crystal, symmetry, system, theory, result
CaMgAgGa (110) surface, F-43m, 4.9 Å film, r2SCAN meta-GGA, mean NN distance 2.845 Å; z_max − z_min of the slab's atomic positions 3.371 Å; minimum interatomic distance 2.798 Å
CsScCdBr6 (11-20) surface, P312, 3.5 Å film, DFT (PBEsol), mean NN distance 2.600 Å; z_max − z_min of the slab's atomic positions 3.687 Å; minimum interatomic distance 2.459 Å
Ti2ZnSn (100) surface, I4/mmm, 6.0 Å film, r2SCAN meta-GGA, mean NN distance 2.812 Å; z_max − z_min of the slab's atomic positions 4.504 Å; minimum interatomic distance 2.793 Å
BiSb3Te6, Pm, "nanosheet, 2 layers", r²SCAN+D3(BJ), mean NN distance 3.015 Å; thickness d from the bottommost to the topmost atom 17.84 Å; average spacing between adjacent layers 10.41 Å